formula, symmetry, case, functional, result
Li2SrSnO4, I-42m, -, DFT-HSE06, calculated direct band gap 4.53 eV
ScCuSi, P-62m, -, DFT-r2SCAN, electron-phonon resistivity at 300 K 29.1 uOhm cm
RbIn, R-3m, -, DFT-r2SCAN, "300 K resistivity of 8-nm-wide square nanowires from r2SCAN, corrected for spin-orbit interaction where applicable 92.7 uOhm cm; τ_Drude (300 K, r2SCAN, SOC-corrected where applicable) 10.9 fs; electrical resistivity due to phonon scattering at 77 K in the Ziman approximation, using r2SCAN with any correction for spin-orbit interaction 17.67 uOhm cm; plasma frequency ωp (r²SCAN, with any spin-orbit correction) 2.43 eV; temperature coefficient of the phonon-limited resistivity at 300 K (r2SCAN, with any spin-orbit correction) 0.339 % per K; ratio of the largest to the smallest principal resistivity 1.81"
Mg2HgZn2Se5, C2, -, DFT-HSE06, magnetic moment 0.00 μB/atom
Sr4Pd5Zn3, Pm, -, DFT-r2SCAN, E_form -0.57 eV per atom
BaP2, P21/c, -, Boltzmann equation in r2SCAN+rVV10, "proportion of κL due to wave-like phonon tunnelling at 300 K (Boltzmann equation, r2SCAN) 18.37 %; ratio of κL in the most conductive direction to that in the least conductive at 300 K (Boltzmann transport, r²SCAN) 1.11; lowest directional κL at 300 K (r2SCAN, phonon BTE) 0.76 W/m-K; average phonon linewidth-to-frequency ratio at 300 K from the Boltzmann transport equation with r2SCAN 4.28 %; average lattice thermal conductivity at 300 K from the Boltzmann transport equation with r2SCAN 0.80 W/m-K"
Bi2Al4O9, Pbam, -, Boltzmann equation in r2SCAN, "proportion of κL due to wave-like phonon tunnelling at 300 K (Boltzmann equation, r2SCAN) 5.66 %; ratio of κL in the most conductive direction to that in the least conductive at 300 K (Boltzmann transport, r²SCAN) 1.23; lowest directional κL at 300 K (r2SCAN, phonon BTE) 7.72 W/m-K; average phonon linewidth-to-frequency ratio at 300 K from the Boltzmann transport equation with r2SCAN 1.19 %; κl,avg at T = 300 K (r²SCAN) 8.77 W/m-K"
SrSi6, Cmcm, -, DFT-r2SCAN, bulk modulus B 81 GPa
Sc12Ni6Si, Im-3, -, "r2SCAN, with independent particles", "film extinction coefficient at 365 nm 2.45; n (film, λ = 365 nm) 2.05"
(101) Pr2Ga2Ge surface, Immm, -, DFT-r2SCAN, E_surf 0.76 J m-2
MgGeAs2, I-42d, -, r2SCAN+rVV10, G-modulus 29 GPa; Young's modulus of elasticity 75 GPa
Mn2Fe5, P-1, -, "r2SCAN+DMFT at 600 K with a fixed double counting, paramagnetic, from the conductivity under 0.5 eV", "ħω_p (DMFT, σ(ω) integrated from 0 to 0.5 eV) 4.99 eV"
SrZrN2, R-3m, -, DFT-HSE06, "lattice thermal conductivity along the a axis at 300 K from the Boltzmann transport equation with HSE06 5.52 W/m-K; κL along b at 300 K (BTE, HSE06) 5.52 W/m-K; κL,c (300 K, BTE, HSE06) 4.24 W/m-K; phonon mean-free-path at a normalised accumulated thermal conductivity of 0.5 at 300 K (Peierls–Boltzmann equation, HSE06) 6.0 nm; Tr(κL)/3 of the isotope-pure crystal at 300 K from the phonon Boltzmann equation with HSE06 5.12 W/m-K; proportion of heat-carrying phonon scattering due to 4-phonon interactions at 300 K (Peierls-Boltzmann equation, HSE06 hybrid functional) 23.8 %"
elpasolite Rb2NaAlF6, -, -, DD-RSH-CAM with spin-orbit coupling, calculated DD-RSH-CAM minimum direct gap minus fundamental gap 0.00 eV
double perovskite LiLa2SbO6, -, -, DFT-HSE06, "lattice thermal conductivity along the a axis at 300 K from the Boltzmann transport equation with HSE06 2.37 W/m-K; κL along b at 300 K (BTE, HSE06) 1.78 W/m-K; κL,c (300 K, BTE, HSE06) 2.34 W/m-K; phonon mean-free-path at a normalised accumulated thermal conductivity of 0.5 at 300 K (Peierls–Boltzmann equation, HSE06) 21.7 nm; Tr(κL)/3 of the isotope-pure crystal at 300 K from the phonon Boltzmann equation with HSE06 2.22 W/m-K; proportion of heat-carrying phonon scattering due to 4-phonon interactions at 300 K (Peierls-Boltzmann equation, HSE06 hybrid functional) 10.2 %"
CdBe4Te5, I-4, -, DD-r2SCANH with spin-orbit coupling, energy by which the lowest direct gap exceeds the band gap with the DD-r2SCANH functional 0.68 eV
O3-NaTiO2, R-3m, -, "r2SCAN, from the optical spectrum", Drude plasma energy ħω_p 2.38 eV
ZnSc2S4, Fd-3m, -, AMSET (on r2SCAN's bands), μn (photodiode) 130.1 cm²/Vs; μh (photodiode) 31.6 cm²/Vs
La2ZnRhO6, P21/c, (010) surface, DFT-r2SCAN, E_surf 1.31 J m-2
Ca3Pd4Ge4, Immm, -, DFT-r2SCAN, G-modulus 44 GPa; Young's modulus of elasticity 114 GPa
BiGaTeO6, P312, -, DFT-PBEsol, E_form -1.42 eV per atom
Cd3ZnTe4, P-43m, -, r2SCAN+rVV10, V/N 32.9 Å³/atom
NbMoB, Cmcm, -, "r2SCAN, from the optical spectrum", Drude plasma energy ħω_p 4.55 eV
Sr2Rh12Bi7, P-6, -, DFT-r2SCAN, V/N 19.9 Å³/atom